Compound  Case  Functional  Remark  Base-10 logarithm of the unimolecular rate constant from the adsorbed state in s⁻¹ at 250 °C
amorphous HfO₂ with 6.7 OH/nm²  reaction O-[C4H12NSi]* + Hf(OiPr)4 → O-Hf(OiPr)3* + [C4H12NSi]OiPr (Hf(OiPr)4 = tetraisopropoxohafnium) at a full inhibitor layer of bis(dimethylamino)dimethylsilane (bound by SiMe2(NMe2)2 + H* → SiC4H12N* + C2H7N; 1.7 per nm²), less one molecule per cell,, A = 1.19 nm², P = 10 Pa  transition-state theory on ωB97M-V//r2SCAN+rVV10  not checked against measurements; crowded by its periodic images; one patch of a glass that a learned potential made; with estimated vibrations  -1.6